Computed values

Compound; Space group; System; Theory; Defect formation energy [eV]
orthorhombic Ba3Ge4; Cmmm, orthorhombic; neutral point defect Ge_i, 28-atom cell, Ba-rich; PET-OMat-S+D3(BJ) (machine-learned potential); 1.81
trigonal TiHf2CN2; P-3m1, trigonal; neutral point defect V_Hf, 24-atom cell, from the pure elements; DFT (r2SCAN); 5.29